Simulation summary

Compound; Space group; Case; Functional; Remark; m_e* [mₑ]
AlGaInP3; Cm, No. 8; pressurized to 1 GPa; PBEsol+D3(BJ); doubtful; 0.34